First-principles data

CoCuO3 in R-3 was studied in CHGNet 0.3.0 (machine-learned potential) (remark: without LO-TO splitting), where its highest phonon wavenumber at q = 0 (without LO–TO splitting) equals 451 cm⁻¹.
Within PBEsol, triclinic Cu7GaAl4 in P-1, triclinic (remark: without LO-TO splitting) is found to have a highest phonon wavenumber at q = 0 (without LO–TO splitting) of 357 cm⁻¹.
Within PET-MAD-S 1.6 (machine-learned potential), Ti2VSi3 in Amm2 (remark: without LO-TO splitting) is found to have a highest phonon wavenumber at q = 0 (without LO–TO splitting) of 416 cm⁻¹.
monoclinic Ca3Pt4Ga2 in C2/m, monoclinic was studied in SevenNet-l3i5 (machine-learned potential) (remark: without LO-TO splitting), where its highest phonon wavenumber at q = 0 (without LO–TO splitting) equals 207 cm⁻¹.
hexagonal La3Pt2NiSn3 in P-62m, hexagonal was studied in PET-OMat-S (machine-learned potential) (remark: without LO-TO splitting), where its highest phonon wavenumber at q = 0 (without LO–TO splitting) equals 179 cm⁻¹.
tetragonal MgPt5Ag2 in I4/mmm, tetragonal was studied in EAM (force field) (remark: without LO-TO splitting), where its highest phonon wavenumber at q = 0 (without LO–TO splitting) equals 391 cm⁻¹.
orthorhombic MgHg2Te3 in Cmc2_1, orthorhombic was studied in PBEsol (remark: without LO-TO splitting), where its highest phonon wavenumber at q = 0 (without LO–TO splitting) equals 245 cm⁻¹.
monoclinic Ti6C3N2 in C2/m, monoclinic was studied in PET-OMat-S (machine-learned potential) (remark: without LO-TO splitting), where its highest phonon wavenumber at q = 0 (without LO–TO splitting) equals 726 cm⁻¹.
Within PET-OMAD-S (machine-learned potential), cubic RuRhZnSn in F-43m, cubic (remark: without LO-TO splitting) is found to have a highest phonon wavenumber at q = 0 (without LO–TO splitting) of 208 cm⁻¹.
Within PBEsol, orthorhombic Ru6Al5P in Immm, orthorhombic (remark: without LO-TO splitting) is found to have a highest phonon wavenumber at q = 0 (without LO–TO splitting) of 372 cm⁻¹.
monoclinic Pd7In3 in C2/m, monoclinic was studied in MACE-MPA-0 (machine-learned potential) (remark: without LO-TO splitting), where its highest phonon wavenumber at q = 0 (without LO–TO splitting) equals 181 cm⁻¹.
hexagonal Sc3RuGa2Al3 in P-62m, hexagonal was studied in MACE-MPA-0 (machine-learned potential) (remark: without LO-TO splitting), where its highest phonon wavenumber at q = 0 (without LO–TO splitting) equals 313 cm⁻¹.
Within r2SCAN, tetragonal WFe5Al4 in P4/mmm, tetragonal (remark: doubtful: it relaxed to a cell whose proportions differ from the given one's by over 8%; without LO-TO splitting) is found to have a highest phonon wavenumber at q = 0 (without LO–TO splitting) of 369 cm⁻¹.
monoclinic Mn5Fe2 in C2/c, monoclinic was studied in PBEsol (remark: without LO-TO splitting), where its highest phonon wavenumber at q = 0 (without LO–TO splitting) equals 331 cm⁻¹.
Within PBEsol, hexagonal Nb2PtAl3 in P6_3/mmc, hexagonal (remark: without LO-TO splitting) is found to have a highest phonon wavenumber at q = 0 (without LO–TO splitting) of 533 cm⁻¹.
orthorhombic Y2Ge5 in Pmmn, orthorhombic was studied in PBEsol (remark: without LO-TO splitting), where its highest phonon wavenumber at q = 0 (without LO–TO splitting) equals 253 cm⁻¹.